Calculations on Ba8As3Te3 (space group R3) with r2SCAN meta-GGA yield a ρ of 5.30 g/cc, an energy relative to the most stable decomposition products of 32 meV atom⁻¹, a cohesive energy of 3.89 eV atom⁻¹ and a total DOS at the Fermi energy of 0.68 per eV per atom.
With r2SCAN+U, we obtain for Y7TiGeW7O32 (space group P1) a ρ of 7.05 g/cc and an energy relative to the most stable decomposition products of 92 meV atom⁻¹.
With r2SCAN+U, we obtain for Ca8Ni15SiO40 (space group Cm) a ρ of 3.76 g/cc, an energy relative to the most stable decomposition products of 141 meV atom⁻¹ and a total DOS at the Fermi energy of 0.14 per eV per atom.
With r2SCAN meta-GGA, we obtain for Ag4AuGa3(SO4)8 (space group C2/m) a ρ of 4.40 g/cc and a cohesive energy of 4.17 eV atom⁻¹.
With r2SCAN meta-GGA, we obtain for Ba15GdMnSc15O40 (space group P1) a ρ of 5.34 g/cc, an energy relative to the most stable decomposition products of 39 meV atom⁻¹ and a cohesive energy of 6.32 eV atom⁻¹.
With r2SCAN+rVV10, we obtain for Hg2Be3Si5As10 (space group I-4) a ρ of 5.29 g/cc, an energy relative to the most stable decomposition products of 49 meV atom⁻¹ and a cohesive energy of 3.55 eV atom⁻¹.
Calculations on Pt3W (space group Cm) with r2SCAN meta-GGA yield a ρ of 21.00 g/cc, an energy relative to the most stable decomposition products of 0 meV atom⁻¹, a cohesive energy of 6.54 eV atom⁻¹ and a total DOS at the Fermi energy of 0.49 per eV per atom.
Calculations on Na6Ca4O26S6 (space group P1) with r2SCAN meta-GGA yield a ρ of 2.84 g/cc, an energy relative to the most stable decomposition products of 16 meV atom⁻¹ and a cohesive energy of 4.68 eV atom⁻¹.
Calculations on InZn2LiTe4 (space group P2221) with r2SCAN+rVV10 yield a ρ of 5.27 g/cc, an energy relative to the most stable decomposition products of 9 meV atom⁻¹ and a cohesive energy of 2.84 eV atom⁻¹.
With r2SCAN meta-GGA, we obtain for Os4Sm3Ge13 (space group Pm-3n) a ρ of 9.56 g/cc, an energy relative to the most stable decomposition products of 43 meV atom⁻¹ and a total DOS at the Fermi energy of 0.38 per eV per atom.
Calculations on La5Ni2Si3 (space group P63/m) with r2SCAN meta-GGA yield a ρ of 5.99 g/cc, an energy relative to the most stable decomposition products of 10 meV atom⁻¹, a cohesive energy of 4.95 eV atom⁻¹ and a total DOS at the Fermi energy of 0.73 per eV per atom.
With r2SCAN meta-GGA, we obtain for Ac3Bi2Ga3O12 (space group Ia-3d) a ρ of 8.11 g/cc, an energy relative to the most stable decomposition products of 45 meV atom⁻¹ and a cohesive energy of 5.39 eV atom⁻¹.
Calculations on Zn13La2Ba2 (space group I4/mmm) with r2SCAN+rVV10 yield a ρ of 6.33 g/cc, an energy relative to the most stable decomposition products of 36 meV atom⁻¹, a cohesive energy of 2.32 eV atom⁻¹ and a total DOS at the Fermi energy of 0.65 per eV per atom.
With r2SCAN+rVV10, we obtain for Al2BaSi3S10 (space group P4/mcc) a ρ of 2.36 g/cc, an energy relative to the most stable decomposition products of 37 meV atom⁻¹ and a cohesive energy of 4.59 eV atom⁻¹.
Calculations on LiSiSe2 (space group P-1) with r2SCAN meta-GGA yield a ρ of 3.20 g/cc, an energy relative to the most stable decomposition products of 38 meV atom⁻¹ and a cohesive energy of 3.66 eV atom⁻¹.
With r2SCAN meta-GGA, we obtain for CuLi7Cl8 (space group Fm-3m) a ρ of 2.46 g/cc, an energy relative to the most stable decomposition products of 28 meV atom⁻¹ and a cohesive energy of 3.44 eV atom⁻¹.